DFT results

Q: What does DFT-r2SCAN give for LaPdGa in C2/m, monoclinic?
A: The Pd-site bond length averaged over the 10 nearest neighbours is 3.046 Å.